Computed values

Al-substituting Mn at the [001] symmetric tilt Σ5 (210) grain boundary in CsCl-type RuAl (one solute atom per 1.19 nm²) was studied in DFT-r2SCAN (remark: not checked against measurements), where its lowest segregation energy, referenced to a substitutional site in bulk RuAl (negative values favour segregation) equals -0.06 eV.
Within CCSD(T)//ωB97X-D3(BJ), the gas-phase dissociation SbCl3(OMe2) → SbCl3 + Me2O (remark: not checked against measurements) is found to have a D_0 of 0.39 eV.
The band of the symmetric Mo-Cl stretch of Cl bonded to Mo and Ru (one mode per cell) at the reacting site after the step MoCl3* → MoCl2* + Cl* (earlier: MoCl5 dissociates at its bond to Cl, then the fragment gives Cl to the face) on Ru(0001) (clean) (1.0 nm² cell) was studied in DFT-PBEsol (remark: not checked against measurements; other bonds also changed, which the equation doesn't show; the product may have lower forms), where its surface-normal component of the infrared intensity per cell equals 1.9 km/mol.
Within BEEF-vdW on rev-vdW-DF2 geometries, an ordered monolayer of the silanetriol C18H40O3Si (O-H* + R-Si(OH)3 → O-Si(OH)2R* + H2O, R = octadecyl) on Si(111), with one OH on each top Si atom (remark: this kind of calculation missed its lab check; the silanes aren't cross-linked) is found to have a surface density that minimises the energy per molecule, of the two values 3.13 and 3.91 of 3.13 molecules/nm².
Within DD-PBE0 on HSE06 geometries, Cd on Ga's site next to Si on Ga's site in wurtzite GaN in P63mc (charge +1, spin 1/2, about C1 symmetry, nucleus: Cd with 4 N at 2.13 to 2.27 Å, part of the defect, 2.27 Å from the atom with the most spin) is found to have a local spin population from Voronoi analysis of 0.041 electrons.
A surface O atom (bonded to H and Hf, and to Si of the adsorbate; 0.2 Å above the adsorbate-free surface's top heavy atom) beside intact adsorbed SiCl2 on hydroxylated monoclinic HfO2(-111), with 2.3 terminal OH and 2.3 bridging OH per nm² (coverage 0.76 per nm²) was studied in r2SCAN ΔSCF on r2SCAN+rVV10 geometries (remark: its lab check passed, but had no case like this; at best metastable, as a reacted form is lower), where its O 1s BE (vs. E_vac of the adsorbate-free surface, one-point calibration to experiment) equals 537.54 eV, its O 1s binding energy shift relative to the substrate peak equals 2.33 eV, its initial-state contribution to the substrate-referenced oxygen 1s binding-energy shift equals 1.32 eV and its O 1s final-state shift vs. the substrate line equals 1.01 eV.
the aqueous cleavage of the Si-O bond of Si(OH)3-OAl(OH)3⁻ (a cluster model of a silicate of Al) by acid hydrolysis with H3O⁺ (3 further explicit waters, etchant at 1 mol/L, associative path) was studied in PBE0-D3(BJ)/SMD//B3LYP-D4 (remark: this method missed its lab check; includes the metal's uptake of water; the metal may hold too few waters; forms with a further bridge, which can be much lower, were left out), where its ΔGIM relative to the sum of the isolated reactants (adduct intermediate, T = 25 °C) equals 46.0 kJ mol⁻¹, its ΔG(separated reactants → TS2) for Si–O bond cleavage with 2 transfers of H at 25 °C equals 56.1 kJ mol⁻¹ and its free energy of the product complex with respect to the isolated reactants at 25 °C equals -0.2 kJ mol⁻¹.
Fe incorporated on the Al sublattice in cubic GaAl₃P₄ in P4̄3m (an ordered alloy, with the pure elements as reservoirs) was studied in rev-vdW-DF2 with HSE06 band edges (remark: not checked against measurements), where its defect formation energy with EF halfway between the VBM and CBM equals 2.40 eV and its most stable charge state with the Fermi level at midgap equals 0.00 e.